europium(III) tungstate (Eu<sub>2</sub>W<sub>3</sub>O<sub>12</sub>) (C2/c), (001) surface plane, outermost layer O, subsurface WO by r2SCAN meta-GGA → outer atoms move out from slab middle (O) 0.06 Å
calcium chromate (CaCrO<sub>4</sub>) (I4<sub>1</sub>/amd), (110) surface plane, outermost layer 2 O, subsurface CaCr by r2SCAN meta-GGA → outer atoms move out from slab middle (O) 0.04 Å
Ag<sub>2</sub>BaGe<sub>2</sub> (I4/mmm), (001) surface plane, outermost layer half a layer of Ba, subsurface Ge by r2SCAN meta-GGA → outer atoms move out from slab middle (Ba) -0.25 Å
BiAl(BO3)2 (C2), (10-1) surface, ending in O over O by r2SCAN meta-GGA → outer atoms move out from slab middle (O) -0.56 Å
CuMg<sub>4</sub>O<sub>5</sub> (I4/mmm), (101) surface plane, outermost layer half a layer of Cu, subsurface O by r2SCAN meta-GGA → outer atoms move out from slab middle (Cu) -0.09 Å
CNZr<sub>4</sub> (Imma), (101) surface plane, outermost layer half a layer of C, subsurface 4 Zr by r2SCAN meta-GGA → outer atoms move out from slab middle (C) -0.26 Å
GeRuTm (Pnma), (101) surface plane, outermost layer TmGe, subsurface Tm by r2SCAN meta-GGA → outer atoms move out from slab middle (Ge) -0.01 Å, outer atoms move out from slab middle (Tm) -0.13 Å
Bi12TiO20 (I23), (310) surface, ending in Bi (out of Bi2O3) over half a plane of O, 3 O, half a plane of O, O, BiO3 (out of Bi2O3) and Bi2O by r2SCAN meta-GGA → outer atoms move out from slab middle (Bi) -0.12 Å
Co3Pt5 (P4/mmm), (104) surface, ending in Co3Pt5 over Co3Pt5 by r2SCAN meta-GGA → outer atoms move out from slab middle (Pt) 0.00 Å, outer atoms move out from slab middle (Co) -0.10 Å
Ge<sub>2</sub>Pd<sub>2</sub>Sr (I4/mmm), (001) surface plane, outermost layer half a layer of Sr, subsurface Ge by r2SCAN meta-GGA → outer atoms move out from slab middle (Sr) -0.28 Å
(-111)-oriented C13H13AgN4O3S surface (P-1, No. 2), terminated by half a plane of H, with CH beneath by r2SCAN+rVV10 → outer atoms move out from slab middle (H) -0.01 Å
ErRhSn (P-62m), (10-10) surface plane, outermost layer Er, subsurface Rh by r2SCAN meta-GGA → outer atoms move out from slab middle (Er) -0.24 Å
Ir<sub>2</sub>MgTa (I4/mmm), (101) surface plane, outermost layer half a layer of Mg, subsurface Ir by r2SCAN meta-GGA → outer atoms move out from slab middle (Mg) 0.07 Å
In<sub>2</sub>Pt<sub>3</sub> (P6<sub>3</sub>/mmc), (0001) surface plane, outermost layer In, subsurface 3 Pt by r2SCAN meta-GGA → outer atoms move out from slab middle (In) 0.09 Å
YPdSi (Pmmn), (021) surface, ending in Y4Pd2Si2 over Pd by r2SCAN meta-GGA → outer atoms move out from slab middle (Si) -0.13 Å
cesium thiocyanate (CsSCN) (Pnma), (100) surface plane, outermost layer S, subsurface CsC by r2SCAN+rVV10 → outer atoms move out from slab middle (S) -0.04 Å
Fe<sub>6</sub>Ge<sub>4</sub>Li (R-3m), (10-11) surface plane, outermost layer half a layer of Li, subsurface FeGe by r2SCAN meta-GGA → outer atoms move out from slab middle (Li) -0.15 Å
Ba2Ag4In3Sn (P-4m2), (112) surface, ending in In over Ag by r2SCAN meta-GGA → outer atoms move out from slab middle (In) -0.13 Å
AgGaMg<sub>2</sub>Te<sub>4</sub> (I-42m), (001) surface plane, outermost layer half a layer of Mg, subsurface 2 Te by r2SCAN+rVV10 → outer atoms move out from slab middle (Mg) -2.45 Å
C<sub>2</sub>H<sub>7</sub>GdO<sub>8</sub>S (P-1), (01-1) surface plane, outermost layer O, subsurface H by r2SCAN+rVV10 → outer atoms move out from slab middle (O) 0.04 Å
BaSn<sub>2</sub> (P-3m1), (0001) surface plane, outermost layer half a layer of Ba, subsurface Sn by r2SCAN meta-GGA → outer atoms move out from slab middle (Ba) -0.49 Å
As<sub>2</sub>Ni<sub>2</sub>Sr (I4/mmm), (101) surface plane, outermost layer As, subsurface Ni by r2SCAN meta-GGA → outer atoms move out from slab middle (As) 0.06 Å
triclinic niobium trisulfide, (001) surface plane, outermost layer 2 S, subsurface 2 S and Nb by r2SCAN+rVV10 → outer atoms move out from slab middle (S) 0.01 Å
MgS<sub>2</sub>Zn (Pna2<sub>1</sub>), (100) surface plane, outermost layer MgS2Zn, subsurface MgS2Zn by r2SCAN meta-GGA → outer atoms move out from slab middle (S) 0.12 Å, outer atoms move out from slab middle (Zn) -0.55 Å, outer atoms move out from slab middle (Mg) -0.40 Å